Simulation summary

Ar at the Σ5 symmetric tilt grain boundary on the (310) plane with [001] tilt axis in fcc Cu, solute concentration at the boundary of 1 atom/0.81 nm² by PBEsol (remark: the same calculation in r2SCAN missed its lab check) → E_seg at the most favorable segregation site, relative to a substitutional site in bulk Cu (negative if bound) -1.62 eV
Zn at the coincidence interface of Cu(001) with TiN(001), one solute atom per 0.83 nm², matched at 13:9 surface cells, rotated by 33.7°, TiN strained by 1.5% and 1.5% by RPBE (remark: not checked against measurements; an idealized interface, with no sites tried inside the TiN) → E_seg at the most favorable segregation site, relative to a substitutional site in bulk Cu (negative if bound) -0.13 eV